Calculated properties

| formula | symmetry | theory | remark | formation energy [eV atom⁻¹] |
|---|---|---|---|---|
| Au$_2$LaPd$_3$ | P6/mmm | SCAN | doubtful: it includes the strain energy of another functional's geometry | -0.71 |
| Nb$_2$S$_3$Se | Pm | HSE06+D3(BJ) | - | -1.20 |
| BiCd$_3$ClI$_2$ | Pm | HSE06 | - | -0.60 |
| AgSn2Bi3 | Cc | r²SCAN | doubtful: it includes the strain energy of another functional's geometry | 0.14 |
| Cd$_3$HgS$_2$Se$_2$ | R3m | r²SCAN | - | -0.64 |
| BaLa$_2$RuY | P4/mmm | HSE06 | doubtful: it includes the strain energy of another functional's geometry | -0.17 |
| Rb3ClBr2 | P-3m1 | TM | - | -1.98 |
| CaLi2In | Fm-3m | rSCAN | - | -0.35 |
| AlGa$_2$In$_2$Sb$_5$ | I$\bar{4}$m2 | PET-OMAD-S (machine-learned potential) | - | -0.09 |
| Al$_4$O$_8$Ti | C2/m | HSE06 | - | -3.15 |
| Al$_3$CuMo$_4$ | P3m1 | SevenNet-l3i5 (machine-learned potential) | - | 0.06 |
| N$_4$Ta$_2$VZr | P4mm | vdW-DF3-opt2 | not the ground state; doubtful: it includes the strain energy of another functional's geometry | -1.30 |
| MoPt$_3$ | Pmmm | r²SCAN+rVV10 | - | -0.28 |
| TaVTi4Ga2 | I4/mmm | PBEsol | - | -0.26 |
| Ca6InGaO2 | Fm-3m | LDA | - | -1.58 |
| Al$_2$MoTi$_3$ | P$\bar{3}$m1 | SCAN+rVV10 | doubtful: it includes the strain energy of another functional's geometry | -0.42 |